First-principles data

When La2Rh3Al9 [Cmcm] is calculated with r2SCAN, the total magnetic moment per atom is 0.00 μB/atom.
When CaNi3O7 [R-3] is calculated with r2SCAN+U, the total magnetic moment per atom is 0.00 μB/atom.
We ran r2SCAN on Th2Si [I4/m] and found that its total magnetic moment per atom is 0.00 μB/atom.
When NaMo2O4 [P-1] is calculated with HSE06, the total magnetic moment per atom is 0.00 μB/atom.
We ran r2SCAN+U on monoclinic titanium monoxide [C2/m] and found that its total magnetic moment per atom is 0.00 μB/atom.
When Li3Cr(PO4)2 [C2/m] is calculated with r2SCAN+U, the total magnetic moment per atom is 0.00 μB/atom.
When Mg2Ti3O8 [P4332] is calculated with PBE0, the total magnetic moment per atom is 0.00 μB/atom.
We ran r2SCAN on ordered Cd0.5Zn0.5Sb0.5As0.5 [P212121] and found that its total magnetic moment per atom is 0.00 μB/atom.